{"formula": "SrVNO2", "sg": "Ima2", "case": "at the lattice parameters of SrNbNO2", "xc": "PBEsol", "wavenumber of the lowest-lying optical phonon at the Brillouin zone centre (negative if imaginary) [cm^-1]": -267.9}
{"formula": "NbVMn2", "sg": "Fm-3m", "xc": "r2SCAN+rVV10", "near-Fermi-level density of states (DOS, window half-width ≈ 0.2 eV) [states/eV per atom]": 0.345}
{"formula": "ScSbSe3", "sg": "P21/m", "case": "[100] axis strained by +2%, remaining dimensions unchanged", "xc": "PET-OMAD-S+D3(BJ) (machine-learned potential)", "strain-induced change in total energy [meV atom⁻¹]": 2.437, "stress along the uniaxial loading direction (positive for tension) [GPa]": 1.597}
{"formula": "TaMoSi", "sg": "Fmmm", "xc": "PET-OMAD-S (machine-learned potential)", "average volume per atom [Å³ per atom]": 15}
{"formula": "LuTaO4", "sg": "P2/c", "case": "+2.4% uniaxial strain along [010]", "xc": "HSE06", "wavenumber of the lowest-lying optical phonon at the Brillouin zone centre (negative if imaginary) [cm^-1]": 93.35}
{"formula": "KAuO2", "sg": "Cmcm", "xc": "r2SCAN", "ΔHf [eV/atom]": -0.9}
{"formula": "BaHSBr", "sg": "P63mc", "xc": "r2SCAN", "remark": "without LO-TO splitting", "maximum zone-center phonon frequency (no LO-TO splitting) [cm^-1]": 2709}
{"formula": "MgCu2Ga", "sg": "P4/mmm", "case": "under +1.2% shear between [100] and [001]", "xc": "r2SCAN", "wavenumber of the lowest-lying optical phonon at the Brillouin zone centre (negative if imaginary) [cm^-1]": 90.54}
{"formula": "LiAgAl2Te4", "sg": "I-42m", "xc": "r2SCAN", "ΔHf [eV/atom]": -0.6}
{"formula": "InGa3As3N", "sg": "Pm", "xc": "N12", "remark": "without LO-TO splitting", "maximum zone-center phonon frequency (no LO-TO splitting) [cm^-1]": 558}
{"formula": "InSbS4", "sg": "P2/m", "xc": "rVV10", "remark": "without LO-TO splitting", "maximum zone-center phonon frequency (no LO-TO splitting) [cm^-1]": 309}
{"formula": "PdIn", "sg": "P213", "xc": "r2SCAN", "near-Fermi-level density of states (DOS, window half-width ≈ 0.2 eV) [states/eV per atom]": 0.273}
{"formula": "HfZrCr2Mo2", "sg": "Imm2", "xc": "HSE03", "incompressibility [GPa]": 203}
{"formula": "BaSr2Sb2", "sg": "P-3m1", "xc": "GLLB-SC", "effective mass of electrons [m_e]": 0.41}
{"formula": "LaTiSi3", "sg": "P63/mmc", "xc": "PBEsol", "ΔHf [eV/atom]": -0.8}
{"formula": "Cd2BiSbO6", "sg": "R-3", "xc": "r2SCAN", "effective mass of electrons [m_e]": 0.76}